DFT results

According to LDA, Zn5MgSe6 (P-62m, No. 189) (remark: doubtful: it includes the strain energy of another functional's geometry) has an E_form of -0.57 eV per atom. At the HSE06 level, K2RbTeH (P4/mmm, No. 123) shows a theoretical largest energy gap near the Fermi level of 3.417 eV and a theoretical highest occupied to lowest unoccupied eigenvalue gap of 3.417 eV. At the SCAN+rVV10 level, AgNi7B4 (Immm, No. 71) (closely spaced impurity pair) (remark: doubtful: it includes the strain energy of another functional's geometry) shows a pair interaction energy E_int (negative values indicate attraction) of -0.106 eV. According to TM, Al4CdSb4Se (Cm, No. 8) has a strong optical absorption onset E_onset at 10 μm⁻¹ of 2.341 eV, an optical reflectivity at a wavelength of 589 nm of 36.52 %, a n(589 nm) of 4.045, an absorption index k at 589 nm of 0.182, a n(193 nm) of 0.913 and an absorption index k at 193 nm of 2.133.